Simulation summary

## Sr<sub>2</sub>Ca<sub>3</sub>N<sub>6</sub> [No. 12], no spin
r²SCAN results
volume per atom: 16 Å³ per atom

## ZnCo<sub>2</sub>F<sub>6</sub> [No. 71]
r²SCAN+rVV10 results
rigidity modulus: 41 GPa
E: 114 GPa

## GdReO<sub>4</sub>Br<sub>2</sub> [No. 63]
r²SCAN+rVV10 results
calculated min. direct gap: 0.59 eV

## RbReNCl<sub>5</sub> [No. 139]
r²SCAN+rVV10 results
volume per atom: 30 Å³ per atom

## HfZrNi<sub>2</sub> [No. 38]
r²SCAN results
heat of formation: -0.5 eV atom⁻¹

## SrAc2Sc2O7 [I4/mmm]
r²SCAN results
net magnetization: 0.0 Bohr magnetons per atom

## MgZnS2 [Pmc21]
r²SCAN results
density: 3.03 g/cm³
E<sub>compound</sub> − E<sub>competing</sub> phases: 24 meV/atom

## Rb2NiSb2 [Cmcm]
r²SCAN results
calculated bandgap energy: 0.4 eV